Computed values

| compound | space group | case | functional | defect formation energy [eV] |
|---|---|---|---|---|
| Ag2O3 | Fdd2 | neutral O vacancy, O-rich | r²SCAN | 0.4 |